Calculated properties

LiDySe2 (space group R-3m, no. 166) was studied in DFT-r2SCAN, where its frequency of the highest phonon mode equals 315 cm-1, its highest Γ-point LO phonon wavenumber equals 314 cm-1, its ⟨ωph⟩ equals 138 cm-1, its equivalent Debye temperature for the first phonon frequency moment equals 266 K, its width of the widest forbidden frequency range between phonon bands equals 0 cm-1 and its zero-point energy equals 25.7 meV atom⁻¹.
Within DFT-r2SCAN, CuAlSeS (space group I212121, no. 24) is found to have a maximum thickness-shear electromechanical coupling coefficient k² of 0.2 %, a largest thin-film piezoelectric coefficient e31,f of 0.09 C/m2 and a maximum energy harvesting figure of merit of 0.1 GPa.
Within r2SCAN+SOC, holes in Ag2HgSnTe2Se2 (space group C2) (remark: The undoped crystal's own electrons and holes change the coefficient by 10 μV/K or more up to 10¹⁹ per cm³ at 300 K, up to 10¹⁹ at 600 K and up to 10²⁰ at 900 K, and the second set's often at heavier doping and lower temperature too. Those values, of which some even have their sign reversed, hang on the gap, and on giving electrons and holes the same relaxation time. r2SCAN usually makes a gap too narrow. HSE06 gives these bands a gap of 0.32 eV) is found to have a thermopower at 900 K for a doping level of 1e+18 cm⁻³ of -86 μV/K, a thermopower at 900 K for a doping level of 1e+19 cm⁻³ of -37 μV/K, a thermopower at 900 K for a doping level of 1e+20 cm⁻³ of 214 μV/K and a thermopower at 900 K for a doping level of 1e+21 cm⁻³ of 132 μV/K.
Ga2SiSe (space group I-42d, no. 122) (at 300 K) was studied in DFT-r2SCAN, where its cutoff frequency for 50% of the phonon heat transport equals 50 cm-1 and its cutoff frequency for 90% of the phonon heat transport equals 120 cm-1.